PBEsol predicts that cubic CuPo (F-43m) (remark: without LO-TO splitting) has a highest phonon wavenumber at q = 0 (without LO–TO splitting) of 171 cm-1.
r2SCAN gives tetragonal Nb7Ti (I4/mmm) (remark: without LO-TO splitting) a highest phonon wavenumber at q = 0 (without LO–TO splitting) of 223 cm-1.
PET-MAD-S 1.6 (machine-learned potential) predicts that tetragonal SnPb4SeTe4 (I4/mmm) (remark: without LO-TO splitting) has a highest phonon wavenumber at q = 0 (without LO–TO splitting) of 138 cm-1.
LDA gives monoclinic Si2H2Cl4 (P21/c) (remark: without LO-TO splitting) a highest phonon wavenumber at q = 0 (without LO–TO splitting) of 2164 cm-1.
PET-OMat-S (machine-learned potential) predicts that MgPtPd2 (P4/mmm) (remark: without LO-TO splitting) has a highest phonon wavenumber at q = 0 (without LO–TO splitting) of 256 cm-1.
r2SCAN predicts that Ru5Mn3 (I4/mmm) (remark: not the ground state; doubtful; without LO-TO splitting) has a highest phonon wavenumber at q = 0 (without LO–TO splitting) of 270 cm-1.
PBEsol gives hexagonal HfZrSiP (P-6m2) (remark: without LO-TO splitting) a highest phonon wavenumber at q = 0 (without LO–TO splitting) of 379 cm-1.
MACE-MPA-0 (machine-learned potential) predicts that trigonal Ir4NiCu5 (P3m1) (remark: without LO-TO splitting) has a highest phonon wavenumber at q = 0 (without LO–TO splitting) of 238 cm-1.